Calculated properties

We ran GGA-PBEsol on substitutional Pt on the Ir site in W2Ru5Ir (I4/mmm, #139) (1 in 4) and found that its density of states within about 0.4 eV of the Fermi level is 0.757 states/eV per atom.
We ran TM on Nb3B2 (P4/mbm, #127) and found that its density of states within about 0.4 eV of the Fermi level is 0.315 states/eV per atom.
When substitutional Fe on the Ni site in Mg4NiCu2 (R-3m, #166) (1 in 4) is calculated with r2SCAN+rVV10, the density of states within about 0.4 eV of the Fermi level is 0.382 states/eV per atom, the spin polarisation near the Fermi level is -7.14 %, the net spin moment of the cell is 2.583 μB and the largest spin moment on one atom is 3.044 μB.
We ran HSE on neutral Al on the Y site in YScInAl (F-43m, #216) (32-atom cell) and found that its density of states within about 0.4 eV of the Fermi level is 0.435 states/eV per atom.
We ran r2SCAN+SOC on substitutional Pd on the Ag site (site 3 of 3) in Ag3Cu3Al (R3m, #160) (1 in 12) and found that its density of states within about 0.4 eV of the Fermi level is 0.273 states/eV per atom.
When YNiZnSi2 (I-4m2) is calculated with mTASK, the density of states within about 0.4 eV of the Fermi level is 0.212 states/eV per atom.
When SrAu2AlSn (P4/nmm) is calculated with GGA-PBEsol (remark: doubtful), the density of states within about 0.4 eV of the Fermi level is 0.410 states/eV per atom.
When substitutional Ga on the Hg site in HgGeSe (P3m1, #156) (25% Ga) is calculated with HSE, the density of states within about 0.4 eV of the Fermi level is 0.243 states/eV per atom.
We ran OFR2 on a neutral Zr vacancy (site 3 of 3) in HfZr3P4 (P3m1) (32-atom cell) and found that its density of states within about 0.4 eV of the Fermi level is 0.361 states/eV per atom.
We ran OFR2 on a neutral Si vacancy (site 4 of 6) in GeSi6C6Sn (Cm) (42-atom cell) and found that its density of states within about 0.4 eV of the Fermi level is 0.185 states/eV per atom.
When Mg2FeGa3 (P63/mmc, #194) is calculated with r²SCAN, the density of states within about 0.4 eV of the Fermi level is 0.353 states/eV per atom, the spin polarisation near the Fermi level is -30.38 % and the largest spin moment on one atom is 2.275 μB.
When substitutional Ti on the Y site (site 3 of 3) in ordered Mg0.5Zn1.5Y (P-3m1, #164) (1 in 12) is calculated with r2SCAN+D3(BJ)-ATM, the density of states within about 0.4 eV of the Fermi level is 0.481 states/eV per atom.